{"compound": "interstitial O2 molecule in InGaZnO4 (amorphous, low density, 4.75 g/cm³)", "system": "charge -2, as a peroxide ion, with O bonded to Zn at 1.97 Å, In at 2.33 Å, and O bonded to Zn at 1.97 Å, In at 2.24 Å", "method": "r²SCAN", "remark": "a learned potential made the glass; in a larger cell the conduction band may take its electrons", "d_O–O [angstrom]": 1.529, "highest harmonic wavenumber of the defect with the host atoms frozen [cm^-1]": 824, "mean QTAIM charge of those O atoms [e]": -0.69}